[SevenNet-0 (machine-learned potential)] Al3Ga2P2As3 (Cm): θ_D from the mean sound velocity = 354.5 K
[SCAN+rVV10] AlB4N3As2 (R3m): mean density of states in a window of roughly ±0.2 eV centred on E_F = 0.066 states/eV per atom
[MS0] LiFeO2 (I41/amd), spins up-down-up-down: magnetization M = 0.00 μB/atom
[HSE06] CoPd4Zn (P4/mmm), pressure: 3 GPa: magnetization M = 0.48 μB/atom